We ran DFT (LDA) on intermetallic Ag7In in Fmmm and found that its average volume per atom is 16.5 A^3/atom. When ordered Mg0.5Cd0.5Se in P4/mmm is calculated with MACE-MPA-0 (machine-learned potential), the shear modulus (VRH average) is 31.97 GPa, the modulus of elasticity (Hill average) is 81.91 GPa, the second-order elastic constant C11 is 107.3 GPa, the second-order elastic constant C12 is 43.39 GPa, the second-order elastic constant C13 is 38.53 GPa and the second-order elastic constant C33 is 105.9 GPa. When LaZn2GeSb in P4/nmm is calculated with PET-OMat-S (machine-learned potential), the second-order elastic constant C11 is 51.25 GPa, the second-order elastic constant C12 is 73.28 GPa, the second-order elastic constant C13 is 43.50 GPa, the second-order elastic constant C33 is 80.34 GPa and the second-order elastic constant C44 is 6.46 GPa. When intermetallic Ni2Pd4Cu3Al3 in P3m1 is calculated with revTPSS, the density of electronic states g(E) within roughly 0.4 eV on either side of the Fermi level is 0.510 states/eV per atom. When C4HfSi2W in P3m1 (ordered P3m1 structure with 30% unlike-atom pairs) is calculated with DFT-r2SCAN, the average volume per atom is 12.4 A^3/atom. We ran DFT-PBEsol on bismuth oxytelluride (Bi2O2Te) in I4/mmm (shear strain of +1.5% between the [100] and [001] directions) and found that its density of electronic states g(E) within roughly 0.2 eV on either side of the Fermi level is 0.058 states/eV per atom, its E(ε) − E(0) is 0.451 meV/atom and its shear stress is 0.481 GPa. When ordered In0.1Ga0.1Al0.8As0.4P0.6 in Pm (ε_biax = +0.75% in the (001) plane) is calculated with DFT-HSE06, the average volume per atom is 22.1 A^3/atom. We ran PET-MAD-S 1.6 (machine-learned potential) on Ba7As3N2 in I4/mmm and found that its lowest Γ-point phonon frequency excluding acoustic modes (imaginary reported as negative) is -129.3 cm^-1.